Simulation summary

Al(CH3CH(CH3)O)(N(CH3)2) adsorbed on Al-terminated γ-TiAl(110) was studied in rev-vdW-DF2, where its shortest Al–Ti bond length between adsorbate and surface equals 2.57 Å, its shortest Al_ads–Al_surf distance equals 2.73 Å, its shortest O–Al bond length between adsorbate and surface equals 2.00 Å, its shortest N–Al bond length between adsorbate and surface equals 2.15 Å, its C-C bond length of the adsorbed species equals 1.52 Å and its adsorbate Al–O bond length equals 1.84 Å. Within rev-vdW-DF2, AlFI adsorbate on Al<sub>3</sub>Ti(110), Al-terminated is found to have a shortest Al–Ti bond length between adsorbate and surface of 2.59 Å, a shortest Al_ads–Al_surf distance of 2.77 Å, a shortest F–Al bond length between adsorbate and surface of 1.95 Å, an adsorbate Al–F bond length of 1.84 Å and an adsorbate Al–I bond length of 2.55 Å.